First-principles data

the reaction MoO2(acac)2(g) + 2 SiH4(g) → Mo(s) + 2 Hacac(g) + 2 SiO(g) + 3 H2(g), Hacac: acetylacetone (enol), acac: acetylacetonate by optB88-vdW//rev-vdW-DF2 (remark: this method missed its lab check, putting depositions too far uphill) -> electronic reaction energy 3.27 eV, reaction free energy with each gas at 1 bar (200 °C) 0.48 eV, reaction free energy with each gas at 1 bar (300 °C) -0.08 eV, reaction free energy with each gas at 1 bar (400 °C) -0.64 eV
reaction Ru(PhEt)(chd)(g) + 16 N2O(g) → Ru(s) + C6H6(g) + 8 CO2(g) + 6 H2(g) + 16 N2(g), PhEt: ethylbenzene, chd: 1,3-cyclohexadiene by r2SCAN+rVV10//rev-vdW-DF2 (remark: this method missed its lab check, putting depositions too far uphill) -> electronic reaction energy -37.16 eV, reaction free energy with each gas at 1 bar (200 °C) -48.36 eV, reaction free energy with each gas at 1 bar (300 °C) -50.31 eV, reaction free energy with each gas at 1 bar (400 °C) -52.31 eV
the reaction Ni(PF3)4(g) + Si2H6(g) → NiSi2(s) + 4 PF3(g) + 3 H2(g) by optB88-vdW//rev-vdW-DF2 (remark: this method missed its lab check, putting depositions too far uphill) -> electronic reaction energy 0.65 eV, reaction free energy with each gas at 1 bar (200 °C) -2.86 eV, reaction free energy with each gas at 1 bar (300 °C) -3.51 eV, reaction free energy with each gas at 1 bar (400 °C) -4.15 eV
reaction Ir(MeCp)(cod)(g) + 75/2 O3(g) → Ir(s) + 14 CO2(g) + 75/2 O2(g) + 19/2 H2O(g), cod: 1,5-cyclooctadiene by r2SCAN+rVV10//rev-vdW-DF2 (remark: this method missed its lab check, putting depositions too far uphill) -> electronic reaction energy -144.88 eV, reaction free energy with each gas at 1 bar (200 °C) -160.08 eV, reaction free energy with each gas at 1 bar (300 °C) -163.38 eV, reaction free energy with each gas at 1 bar (400 °C) -166.60 eV
reaction Rh(acac)3(g) + 9 Zn(C2H5)2(g) → Rh(s) + 9 Zn(g) + 45/2 C2H4(g) + 6 CO(g) + 21/2 H2(g), acac: acetylacetonate by RPBE//rev-vdW-DF2 (remark: this method missed its lab check, putting depositions too far uphill) -> electronic reaction energy 23.85 eV, reaction free energy with each gas at 1 bar (200 °C) -4.10 eV, reaction free energy with each gas at 1 bar (300 °C) -9.16 eV, reaction free energy with each gas at 1 bar (400 °C) -14.19 eV
the reaction NbCl5(g) + 13/12 Si3H8(g) → NbSi2(s) + 5/4 SiCl4(g) + 13/3 H2(g) by rev-vdW-DF2 (remark: this method missed its lab check, putting depositions too far uphill) -> electronic reaction energy -2.62 eV, reaction free energy with each gas at 1 bar (200 °C) -4.23 eV, reaction free energy with each gas at 1 bar (300 °C) -4.53 eV, reaction free energy with each gas at 1 bar (400 °C) -4.83 eV
the reaction Ti(CH3)2Cp2(g) + 2 SiH4(g) → TiSi2(s) + 6 C2H4(g) by optB88-vdW//rev-vdW-DF2 (remark: this method missed its lab check, putting depositions too far uphill) -> electronic reaction energy 0.92 eV, reaction free energy with each gas at 1 bar (200 °C) -1.13 eV, reaction free energy with each gas at 1 bar (300 °C) -1.63 eV, reaction free energy with each gas at 1 bar (400 °C) -2.12 eV
reaction Sc(Me-amd)Cp2(g) + 4 [Al(CH3)2Cl]2(g) → Al3Sc(s) + AlCp(g) + 4 Al(CH3)Cl2(g) + 17/5 CpH(g) + CH3NCCH2(g) + HCN(g) + 59/5 H2(g), Me-amd: N,N'-dimethylacetamidinate by rev-vdW-DF2 (remark: this method missed its lab check, putting depositions too far uphill) -> electronic reaction energy 18.92 eV, reaction free energy with each gas at 1 bar (200 °C) 6.38 eV, reaction free energy with each gas at 1 bar (300 °C) 4.28 eV, reaction free energy with each gas at 1 bar (400 °C) 2.18 eV